surface reaction cyclo[CCCH(O)CHCHCH](a) → CCHCHCHCH(C)O(a) on the Ru(10-15) facet / r2SCAN+rVV10//rev-vdW-DF2 (remark: the same calculation in rev-vdW-DF2 missed its lab check) / barrier height from the adsorbed reactant to the transition state: 0.68 eV
reaction cyclo[CH(SiH2)CHCHCHCH]* → cyclo[CH(SiH)CHCHCHCH]* + H* on Si-terminated hexagonal MoSi2(10-11) / optB88-vdW//rev-vdW-DF2 (remark: the same calculation in rev-vdW-DF2 missed its lab check) / barrier height from the adsorbed reactant to the transition state: 0.06 eV
dissociation of adsorbed CH₃C into CH₂C* and H* on Al-terminated RuAl(100) / optB88-vdW//rev-vdW-DF2 (remark: the same calculation in rev-vdW-DF2 missed its lab check) / barrier height from the adsorbed reactant to the transition state: 0.68 eV
reaction cyclo[CH2CH2CH2CH2CHCH]* → cyclo[CH2CH2CH2CHCHCH]* + H* on Si-terminated TiSi(210) (axes b < c < a) / RPBE//rev-vdW-DF2 / barrier height from the adsorbed reactant to the transition state: 1.10 eV / energy of the activated complex relative to the reactant in the gas phase: 1.18 eV